First-principles data

[DFT-PBEsol] NaTaO₃ in its perovskite form, (111) film at -2% biaxial strain, space group P21/c (remark: not checked against measurements): strain energy with respect to the stress-free structure = 33.8 meV per formula unit, mean in-plane stress σ∥ (tension positive) = -5.0 GPa
[DFT-PBEsol] Ruddlesden-Popper phase Ba₄Ti₃O₁₀, (001) film at +2% biaxial strain, space group Fmm2 (remark: not checked against measurements): strain energy with respect to the stress-free structure = 89.9 meV per formula unit, mean in-plane stress σ∥ (tension positive) = 2.8 GPa